Computed values

Crystal, System, Method, Remark, Energy barrier to diffusion E_diff [eV]
an extra Ar atom in amorphous Ta4N5, "in one cell, at the highest saddle of the easiest endless path, with nearby atoms Ta 2.41, N 2.42, N 2.46, N 2.46, Ta 2.47, N 2.49, N 2.60, N 2.65, Ta 2.79, Ta 2.85, Ta 2.88, Ta 3.06 Å away, without zero-point energy", RPBE on rescaled r²SCAN geometries, "not checked against measurements; a cell of the glass isn't fully settled; the settled glass's own saddles weren't calculated, which makes the barrier unsure; a most stable site has a host atom moved to another place, and a lower one may have been missed; for H in metallic glasses such barriers are mostly above the measured ones; a learned potential made the glass", 6.19
added carbon atom in amorphous TaN, "averaged over cells, excluding ZPE", RPBE on rescaled r²SCAN geometries, "not checked against measurements; a most stable site has a host atom moved to another place, and a lower one may have been missed; an unconverged hop may be higher; leaves out a cell with no converged saddle; for H in metallic glasses such barriers are mostly above the measured ones; a learned potential made the glass", 3.98
added nitrogen atom in amorphous Ta75Si25, "averaged over cells, excluding ZPE", RPBE on rescaled r²SCAN geometries, "not checked against measurements; the glass itself settled at a site, which makes this unsure; a most stable site has a host atom moved to another place, and a lower one may have been missed; for H in metallic glasses such barriers are mostly above the measured ones; a learned potential made the glass", 2.35
added argon atom in amorphous WSi2, "averaged over cells, excluding ZPE", RPBE on rescaled r²SCAN geometries, "not checked against measurements; a site's energy may be too low, if the glass itself settled; a cell of the glass isn't fully settled; the settled glass's own saddles weren't calculated, which makes the barrier unsure; a most stable site has a host atom moved to another place, and a lower one may have been missed; the chain of hops may not join up in DFT; for H in metallic glasses such barriers are mostly above the measured ones; a learned potential made the glass", 4.38
added carbon atom in amorphous Ta50Si20N30, "averaged over cells, excluding ZPE", DFT (r2SCAN), "not checked against measurements; a cell of the glass isn't fully settled; the settled glass's own saddles weren't calculated, which makes the barrier unsure; a most stable site has a host atom moved to another place, and a lower one may have been missed; for H in metallic glasses such barriers are mostly above the measured ones; a learned potential made the glass", 2.72
an extra O atom in amorphous Ir45Ta55, "in one cell, at the highest saddle of the easiest endless path, with nearby atoms Ta 1.96, Ta 2.00, Ta 2.01, Ir 2.19 Å away, without zero-point energy", DFT (r2SCAN), "not checked against measurements; the glass itself settled at a site, which makes this unsure; a most stable site has a host atom moved to another place, and a lower one may have been missed; for H in metallic glasses such barriers are mostly above the measured ones; a learned potential made the glass", 2.72
added chlorine atom in amorphous Ir45Ta55, "in one cell, at the highest saddle of the easiest endless path, with nearby atoms Ta 2.35, Ir 2.38, Ta 2.38, Ta 2.39, Ir 2.50, Ta 2.91 Å away, without zero-point energy", PBEsol on rescaled r²SCAN geometries, "not checked against measurements; a most stable site has a host atom moved to another place, and a lower one may have been missed; for H in metallic glasses such barriers are mostly above the measured ones; a learned potential made the glass", 1.84
added oxygen atom in amorphous ZrB2, "single configuration, highest saddle point along the easiest infinite (percolating) pathway, B/Zr/Zr/Zr neighbours at 1.49/2.08/2.11/2.15 Å, no zero-point correction", RPBE on rescaled r²SCAN geometries, "not checked against measurements; a most stable site has a host atom moved to another place, and a lower one may have been missed; for H in metallic glasses such barriers are mostly above the measured ones; a learned potential made the glass", 2.63
added nitrogen atom in amorphous Ru72B28, "one cell, rate-limiting saddle of the minimum-barrier percolation path, B at 1.57 Å, Ru at 2.01, 2.01, 2.02, 2.04 and 2.49 Å, without ZPE correction", DFT (r2SCAN), "not checked against measurements; a most stable site has a host atom moved to another place, and a lower one may have been missed; an unconverged hop may be higher; for H in metallic glasses such barriers are mostly above the measured ones; a learned potential made the glass", 1.57
added bromine atom in amorphous Ru50Ta50, "averaged over cells, excluding ZPE", PBEsol on rescaled r²SCAN geometries, "not checked against measurements; a site's energy may be too low, if the glass itself settled; a most stable site has a host atom moved to another place, and a lower one may have been missed; the chain of hops may not join up in DFT; for H in metallic glasses such barriers are mostly above the measured ones; a learned potential made the glass", 2.47
added chlorine atom in amorphous Ru72B28, "one model cell, bottleneck saddle of the easiest infinite path, saddle neighbours Ru 2.16/2.16/2.19/2.67 Å, ZPE not included", DFT (r2SCAN), "not checked against measurements; a most stable site has a host atom moved to another place, and a lower one may have been missed; one hop may have a higher saddle; for H in metallic glasses such barriers are mostly above the measured ones; a learned potential made the glass", 2.86
added oxygen atom in amorphous Ru72B28, "averaged over cells, excluding ZPE", RPBE on rescaled r²SCAN geometries, "not checked against measurements; a most stable site has a host atom moved to another place, and a lower one may have been missed; an unconverged hop may be higher; leaves out a cell with no converged saddle; for H in metallic glasses such barriers are mostly above the measured ones; a learned potential made the glass", 1.59
added hydrogen atom in amorphous TaC, "one amorphous cell, bottleneck saddle of the minimum-barrier percolation path, C 1.44 Å, Ta 1.86 Å, Ta 1.88 Å nearby, zero-point energy excluded", PBEsol on rescaled r²SCAN geometries, "not checked against measurements; the glass itself settled at a site, which makes this unsure; for H in metallic glasses such barriers are mostly above the measured ones; a learned potential made the glass", 1.64
added fluorine atom in amorphous Ru70Ta30, "in one cell, at the highest saddle of the easiest endless path, with nearby atoms Ru 2.10, Ru 2.19, Ru 2.40, Ta 2.45, Ta 2.46, Ru 2.54 Å away, without zero-point energy", PBEsol on rescaled r²SCAN geometries, "not checked against measurements; a most stable site has a host atom moved to another place, and a lower one may have been missed; for H in metallic glasses such barriers are mostly above the measured ones; a learned potential made the glass", 2.21
added fluorine atom in amorphous Ti47N33O20, "saddle point that sets the percolation threshold energy in one cell, nearby Ti at 1.93, 1.98 and 2.41 Å, not ZPE-corrected", PBEsol on rescaled r²SCAN geometries, "not checked against measurements; a site's energy may be too low, if the glass itself settled; a most stable site has a host atom moved to another place, and a lower one may have been missed; for H in metallic glasses such barriers are mostly above the measured ones; a learned potential made the glass", 2.41
added sulfur atom in amorphous Ti35Si22N43, "averaged over cells, excluding ZPE", DFT (r2SCAN), "not checked against measurements; a site's energy may be too low, if the glass itself settled; a most stable site has a host atom moved to another place, and a lower one may have been missed; the glass itself settled at a site, which makes this unsure; the glass itself settled at a saddle, which makes this unsure; for H in metallic glasses such barriers are mostly above the measured ones; a learned potential made the glass", 3.53